DFT results

| Formula | Symmetry | Theory | Result |
|---|---|---|---|
| triclinic C₃₈H₃₀Cl₂O₂P₂Ru | P-1 | r2SCAN+rVV10 | P 3p orbital occupancy per atom 2.6; phosphorus 3p band centre (filled states only, valence band top at zero) -4.54 eV; O 2p orbital occupancy per atom 4.4; oxygen 2p band centre (filled states only, valence band top at zero) -7.07 eV; Cl 3p orbital occupancy per atom 5.5; chlorine 3p band centre (filled states only, valence band top at zero) -2.01 eV |
| monoclinic CaGe₂Zn₂ | C2/m | DFT-r2SCAN | volume-normalised absorption cross-section of a small spherical particle in water over 400–700 nm 9.2 μm²/μm³; volume-normalised absorption cross-section of a small spherical particle in water over 700–1350 nm 2.9 μm²/μm³ |